Calculated properties

Compound, Functional, Remark, log10 of the upper limit to the high-pressure-limit rate constant (s⁻¹) at 200 °C, log10 of the upper limit to the high-pressure-limit rate constant (s⁻¹) at 300 °C, log10 of the upper limit to the high-pressure-limit rate constant (s⁻¹) at 400 °C
gas-phase reaction AlCl2(OH) → AlCl(OH) + Cl, a collision-limit estimate on r2SCAN-D4//PBE0-D3(BJ), not checked against measurements, -36.1, -26.9, -20.5